VFeTl₂S₄ (P4₂22) | a study of an altermagnet's splitting in HSE06 (with r²SCAN's k-mesh correction) (remark: from a coarse k-mesh) | average altermagnetic splitting ⟨ΔE⟩ from HSE06 0.100 eV
BaNiO2 (Cmcm) | a test of r²SCAN+U's magnetic order (no splitting calculated) | average altermagnetic splitting ⟨ΔE⟩ from HSE06 0.000 eV
TcVI₆ (Fdd2) | a study of an altermagnet's splitting in HSE06 (with r²SCAN+rVV10's k-mesh correction) (remark: from a coarse k-mesh) | average altermagnetic splitting ⟨ΔE⟩ from HSE06 0.110 eV
marcasite-type nickel diselenide | a test of r²SCAN's magnetic order (no splitting calculated) | average altermagnetic splitting ⟨ΔE⟩ from HSE06 0.000 eV
MnCuKF₆ (P2/m) | a test of r²SCAN's magnetic order (no splitting calculated) | average altermagnetic splitting ⟨ΔE⟩ from HSE06 0.000 eV
Li2RhO3 (C2/m) | a test of r²SCAN's magnetic order (no splitting calculated) | average altermagnetic splitting ⟨ΔE⟩ from HSE06 0.000 eV
titanium trichloride (TiCl₃) (C2/m) | a test of r²SCAN+U+rVV10's magnetic order (no splitting calculated) | average altermagnetic splitting ⟨ΔE⟩ from HSE06 0.000 eV
CrTlCl₃ (Cc) | a study of an altermagnet's splitting in HSE06 (with r²SCAN+U's k-mesh correction) | average altermagnetic splitting ⟨ΔE⟩ from HSE06 0.081 eV